Computed values

- clean W(110), WCl5 adsorbed on a full inhibitor layer of bis(dimethylamino)dimethylsilane (bound by SiMe2(NMe2)2 → SiC4H12N* + C2H6N*; 1.3 per nm²), 1.48 nm² cell, gas at 10 Pa: transition-state theory on r2SCAN+rVV10 (remark: not checked against measurements; it binds more strongly between the inhibitors; the adsorbed precursor is ionized, so this holds only at about one per cell; with estimated vibrations) log10(equilibrium coverage) of the molecularly adsorbed species at 400 °C, as a fraction of sites and with reactions neglected -2.9
- amorphous SiO2 with 4.1 OH per nm², bis(cyclopentadienyl)dimethylhafnium adsorbed on a full inhibitor layer of (dimethylamino)trimethylsilane (bound by SiMe3(NMe2) + H* → SiC3H9* + C2H7N; 2.8 per nm²), 1.45 nm² cell, gas at 10 Pa: transition-state theory on optB88-vdW//r2SCAN+rVV10 (remark: not checked against measurements; one patch of a glass that a learned potential made; the slab has a lower form; with estimated vibrations) log10(equilibrium coverage) of the molecularly adsorbed species at 250 °C, as a fraction of sites and with reactions neglected -7.1
- clean Cu(111), tetrakis(dimethylamido)zirconium adsorbed on a full inhibitor layer of acetylacetone (enol) (bound by Hacac → C5H7O2* + ½ H2; 2.7 per nm²), less one molecule per cell,, 1.48 nm² cell, gas at 10 Pa: transition-state theory on r2SCAN+rVV10 (remark: not checked against measurements; the inhibitors move aside, over an unknown barrier; with estimated vibrations) log10(equilibrium coverage) of the molecularly adsorbed species at 250 °C, as a fraction of sites and with reactions neglected -7.5
- hydroxylated m-ZrO2(-111) with 4.5 bridging OH/nm², HfCl4 adsorbed on a full inhibitor layer of trimethoxy(propyl)silane (bound by Si(nPr)(OMe)3 + H* → SiC5H13O2* + CH4O; 2.3 per nm²), less one molecule per cell,, 1.33 nm² cell, gas at 10 Pa: transition-state theory on optB88-vdW//r2SCAN+rVV10 (remark: not checked against measurements; with estimated vibrations) log10(equilibrium coverage) of the molecularly adsorbed species at 250 °C, as a fraction of sites and with reactions neglected 0.0
- wurtzite CoO(0001) with 5.7 bridging OH per nm² (a model of cobalt's native oxide), tetrakis(dimethylamido)hafnium adsorbed on a full inhibitor layer of butanethiol (bound by BuSH + OH* → C4H9S* + H2O; 5.7 per nm²), less one molecule per cell,, 1.40 nm² cell, gas at 10 Pa: transition-state theory on optB88-vdW//r2SCAN+rVV10 (remark: not checked against measurements; this method nearly closes the oxide's gap; with estimated vibrations) log10(equilibrium coverage) of the molecularly adsorbed species at 250 °C, as a fraction of sites and with reactions neglected -8.8
- TiN (100), bare, tetrakis(dimethylamido)hafnium adsorbed on a full inhibitor layer of butanal (bound by butanal → C4H7O* + ½ H2; 5.6 per nm²), less one molecule per cell,, 1.78 nm² cell, gas at 10 Pa: transition-state theory on r2SCAN+rVV10 (remark: not checked against measurements; with estimated vibrations) log10(equilibrium coverage) of the molecularly adsorbed species at 250 °C, as a fraction of sites and with reactions neglected -8.0
- amorphous HfO2 with 6.7 OH/nm², (cyclopentadienyl)tris(dimethylamido)hafnium adsorbed on a full inhibitor layer of butyl(dimethylamino)dimethylsilane (bound by SiMe2(nBu)(NMe2) + H* → SiC6H15* + C2H7N; 2.5 per nm²), 1.19 nm² cell, gas at 10 Pa: transition-state theory on HSE06-D3(BJ)//r2SCAN+rVV10 (remark: not checked against measurements; one patch of a glass that a learned potential made; with estimated vibrations) log10(equilibrium coverage) of the molecularly adsorbed species at 250 °C, as a fraction of sites and with reactions neglected -8.2
- clean Ru(0001), bis(ethylcyclopentadienyl)ruthenium adsorbed on a full inhibitor layer of methanethiol (bound by MeSH → CH3S* + ½ H2; 6.3 per nm²), less one molecule per cell,, 1.57 nm² cell, gas at 10 Pa: transition-state theory on r2SCAN+rVV10 (remark: not checked against measurements; with estimated vibrations) log10(equilibrium coverage) of the molecularly adsorbed species at 250 °C, as a fraction of sites and with reactions neglected -7.2